Simulation summary

Mg3MoO6 (R3), interstitial Ag by r2SCAN meta-GGA → M_tot(host cell + one Ag atom) − M_tot(host cell) 1 μB
Ni5Ge2 (P63cm), interstitial silver atom (Ag_i) by r2SCAN meta-GGA → M_tot(host cell + one Ag atom) − M_tot(host cell) 0.00 μB